Simulation summary

formula  system  theory  remark  ΔBE_final(Zn 2p3/2) vs. substrate peak [eV]
hydroxylated (0001) slab of wurtzite ZnO (bridging OH: 5.6 nm⁻²)  surface Zn atom (bonded to H and 3 O; 1.1 Å below the adsorbate-free surface's top heavy atom) beside reacted SiH3(NiPr2) (split into C6H16NSi (on O) and H (on Zn)), adsorption density 0.92 nm⁻²  r2SCAN ΔSCF on r2SCAN+rVV10 geometries  its lab check passed, but had no case like this; the slab has an unscreened polarization field; other products may be lower  -0.24